Calculated properties

Q: What does DFT (LDA) give for vacancy-ordered double perovskite cesium hexachlorotellurate (Fm-3m, no. 225) (-2% equibiaxial strain in (001)) (remark: doubtful)?
A: The directional harmonic mean hole mass ⟨1/mh*⟩⁻¹ is 1.906 m0.

In experiments on unstrained TiO2 (anatase, I41/amd), the hole mass is 0.8 m_e.
Q: What does LAK give for TiO₂ (titania) (Fd-3m, no. 227) (+2.4% equibiaxial strain in (001)) (remark: doubtful)?
A: The directional harmonic mean hole mass ⟨1/mh*⟩⁻¹ is 1.367 m0.

Task: estimate the mBJ result for perovskite MgGeO3 (Pnma) (-1.5% uniaxial strain along [001]).
Answer: directional harmonic mean hole mass ⟨1/mh*⟩⁻¹ 1.605 m0

Q: What does DFT-PBE give for LaY₂ScO₆ (P3m1, no. 156) (remark: doubtful)?
A: The directional harmonic mean hole mass ⟨1/mh*⟩⁻¹ is 1.488 m0.

Task: estimate the DFT (r2SCAN) result for In₂GaAlO₆ (Cm, no. 8) (-3.6% equibiaxial strain in (100)) (remark: doubtful).
Answer: directional harmonic mean hole mass ⟨1/mh*⟩⁻¹ 1.534 m0

Task: estimate the r²SCAN+rVV10 result for Li₂VBiO₆ (R3, no. 146) (in the Li₂NbBiO₆ lattice).
Answer: directional harmonic mean hole mass ⟨1/mh*⟩⁻¹ 2.321 m0

Q: What does DFT-PBEsol give for GeO₂ (germania) (Pccn, no. 56)?
A: The directional harmonic mean hole mass ⟨1/mh*⟩⁻¹ is 2.714 m0.

Q: What does DFT (LDA) give for HfZrO4 (P-4m2) (remark: doubtful)?
A: The directional harmonic mean hole mass ⟨1/mh*⟩⁻¹ is 1.233 m0.